Task: estimate the WC result for a sheet of ordered GeTe0.5Se0.5 (remark: doubtful: it includes the strain energy of another functional's geometry).
Answer: energy of mixing from GeSe and GeTe as such sheets 12.53 meV/atom

Q: What does PET-OMAD-S (machine-learned potential) give for a sheet of ordered GeTe0.75Se0.25?
A: The energy of mixing from GeSe and GeTe as such sheets is 5.027 meV/atom.